Calculated properties

formula	symmetry	case	functional	remark	result
α-Al2O3	R-3c	N on O's site next to Zn on Al's site, charge +1, spin 1/2, about C1 symmetry, nucleus: Al with 5 O at 1.86 to 1.96 Å and 1 N at 2.03 Å, 2.03 Å from the atom with the most spin	DFT-HSE06	this charge is never the stable one; the isotropic part lacks core polarization	principal ²⁷Al hyperfine value (smallest in size) -18.6 MHz; principal ²⁷Al hyperfine value (middle in size) -20.7 MHz; principal ²⁷Al hyperfine value (largest in size) -21.1 MHz
non-crystalline In-Ga oxide of metal composition In:Ga = 1:5	-	Ga atom (with a share of the trapped electrons; neighbours O at 1.93, 1.97 and 2.00 Å; nearest metal Ga at 3.08 Å; 2.16 Å from the defect) at interstitial H (charge -1; as a hydroxyl; nearest metals Ga at 2.2 Å, Ga at 2.3 Å, In at 2.7 Å, Ga at 3.3 Å and Ga at 3.6 Å)	LAK ΔSCF on r²SCAN geometries	not checked against measurements; a learned potential made the glass; the structure isn't a minimum in HSE06; it may ionize in a larger cell; metals trap two of the electrons, and in HSE06 such forms are almost never as stable as charge +1; without the cell's charged background, about 0.2 eV higher per unit of positive charge	core-level Ga 2p binding-energy shift (relative to its element's mean in the defect-free film) -1.42 eV
β-Si3N4	P63/m	Al on Si's site next to a vacancy of N, on the N site with 3 Si neighbours at a mean 1.73 Å, net spin 0 μB at charge +2 and 1 μB at charge +1	DFT-HSE06	one charge is never the lowest (negative U)	transition level above valence band (+2/+1) 1.43 eV; transition level below conduction band (+2/+1) 4.34 eV
clean Cu2O(111) slab	-	Cl atom (bonded to Cu of the surface) of reacted SiMe3Cl (split into C3H9Si (on Cu and O) and Cl (on Cu)), θ = 0.81 nm⁻²	PBEsol ΔSCF on r²SCAN+rVV10 geometries	not checked against measurements; another termination may be more stable; the surface is metastable, as it has a lower form; includes a rearrangement of the slab; other products may be lower	core-level Cl 2p3/2 binding-energy shift (relative to Cl bonded to Si in gaseous SiMe3Cl) -2.12 eV
bare AlSb(110)	-	reaction GaCl3(g) → GaCl2* + Cl* (dissociative adsorption; GaCl2 goes to the Sb atom and Cl to the Al atom) at two bonded surface atoms (bare Al and bare Sb), cell cross-section 1.61 nm² parallel to the surface	transition-state theory on rev-vdW-DF2//r²SCAN+rVV10	r2SCAN+rVV10 missed its lab check on barriers; the saddle may be that of another motion	log10 of the rate constant of crossing the barrier in s⁻¹ (from the adsorbed state, 400 °C) 9.5; log10 of the rate constant of crossing the barrier in s⁻¹ (from the adsorbed state, 550 °C) 10.2; log10 of the rate constant of crossing the barrier in s⁻¹ (from the adsorbed state, 700 °C) 10.7
antipolar orthorhombic (Pbca) HfO2 with Al on 6.25% of the cation sites and W on 3.12% of the cation sites	-	stress-free, one quasi-random Hf29Al2WO64 cell	DFT (LDA)	not checked against measurements	shortest edge of the pseudocubic cell 4.921 Å; middle edge of the pseudocubic cell 4.983 Å; longest edge of the pseudocubic cell 5.149 Å
inward migration of oxygen at the Al/Co-terminated (110) surface of CoAl	-	O overlayer of areal density 4.4 nm⁻² (3 atoms per cell), most weakly held atom penetrating from its optimal site no more than 2.15 Å beneath the surface to its optimal site 2.15 to 4.3 Å beneath it, remainder left adsorbed	BEEF-vdW on rescaled rev-vdW-DF2 geometries	not checked against measurements; not the effective barrier, as the route passes a lower minimum that would trap the atom	energy of the saddle point relative to the starting site (without zero-point energy) 1.51 eV
In-Ga-Zn oxide (amorphous, 2:1:3 metal atomic ratio)	-	O atom (bonded to 3 In and 2 Zn; 2.71 Å from the defect) at an O vacancy (charge 0; the missing O was bonded to 1 In and 3 Zn; nearest metals In at 1.4 Å, Zn at 1.9 Å, Zn at 2.0 Å, Zn at 2.2 Å and Zn at 3.2 Å)	HSE06 on r²SCAN geometries	such values missed their lab check; a learned potential made the glass	quadrupole coupling C_Q of ¹⁷O -2.27 MHz
HfSSe over HfSe2 (S, Hf and Se planes from the bottom up) under AbC AcB-to-AbC BaC sliding	-	stacking written from the bottom layer up, anion sites capitalized, lattice mismatch fully accommodated by strain	rev-vdW-DF2	not checked against measurements	lattice constant 3.703 Å; change in the electrostatic potential step (vacuum above minus below) -95.5 mV; switchable 2D polarization (half the magnitude of the change in the vertical dipole per area) 0.423 pC/m
wurtzite BeO	P63mc	Cr migration by the interstitial mechanism, path: the lowest for long-range travel within one plane, charge +3	DFT-r2SCAN	a rival form or path lies close; the supercell may bias an open shell's anisotropy; not checked against measurements	lowest principal value of the saddle's elastic dipole less the ground state's orientation average (positive if it expands the crystal) -8.6 eV; middle principal value of the saddle's elastic dipole less the ground state's orientation average (positive if it expands the crystal) 1.3 eV; highest principal value of the saddle's elastic dipole less the ground state's orientation average (positive if it expands the crystal) 4.7 eV
aqueous reduction [Cu(CH5N)(H2O)5]²⁺ + e⁻ → [Cu(CH5N)(H2O)3]⁺ + 2 H2O	-	ligand, in any protonation state: methylamine	r²SCAN-D4/SMD//B3LYP-D4 with 12 explicit outer waters	the method's mean absolute error on like measurements is 0.30 V	standard reduction potential vs SHE 0.01 V
In-Ga-Zn oxide (amorphous, 3:2:1 metal atomic ratio)	-	O atom (neighbours Ga at 2.00 Å (which has 5 O), In at 2.06 Å (6 O), In at 2.11 Å (6 O), In at 2.20 Å (6 O)), defect-free, melt-quenched sample 2, broadened by 1 eV, energy scale aligned to the experimental peak of ZnO	r²SCAN with a full core hole	not checked against measurements; a learned potential made the glass	peak cross-section of the O K-edge absorption (1st of 2 peaks) 0.89 Mb; peak cross-section of the O K-edge absorption (2nd of 2 peaks) 0.87 Mb
wurtzite GaN	P63mc	Fe on Ga's site next to a vacancy of Ga, net spin 3 μB at charge +1 and 2 μB at charge 0	HISS	the spin is unsure; may be a broken-symmetry spin state; such values missed their lab check	relaxation energy (charge +1, from the geometry of charge 0) 0.71 eV; Huang Rhys factor (charge +1, from the geometry of charge 0) 17; effective phonon energy (charge +1, along the +1/0 configuration coordinate) 36 meV; relaxation energy (charge 0, from the geometry of charge +1) 0.58 eV; Huang Rhys factor (charge 0, from the geometry of charge +1) 14; effective phonon energy (charge 0, along the +1/0 configuration coordinate) 36 meV
interstitial Cl in amorphous InGaZnO4 of low density (5.53 g/cm³)	-	mean over sites	HSE06 (relaxed in HSE06)	a learned potential made the glass; not checked against measurements; a lower hop is often missed; one hop doesn't show how mobile it is	lowest single-hop barrier (charge -1, Cl moves to another place) 1.00 eV
bilayer of PtSSe (Se-Pt-S from the bottom) on PtSSe (S-Pt-Se from the bottom) midway between AbC AbC and AbC BcA stacking	-	stacking sequence read from the bottom up, capital letters denote anions	HSE06-D3(BJ) on r²SCAN+rVV10 geometries	not checked against measurements; sensitive to the layer spacing, which this method didn't relax	energy relative to AbC AbC stacking 46.73 meV per unit cell
orthorhombic antipolar Hf0.5Zr0.5O2 (space group No. 61, Pbca) containing magnesium on 3.12% of its cation sites and charge-balancing oxygen vacancies on 1.56% of its O sites	-	film constrained in plane to the (001) net of the polar phase, biaxially strained by +1%, own lowest-energy orientation, alloy modeled by one Zr16Hf15MgO63 SQS	DFT-PBEsol	not checked against measurements	energy relative to the polar Pca21 film -14.9 meV per formula unit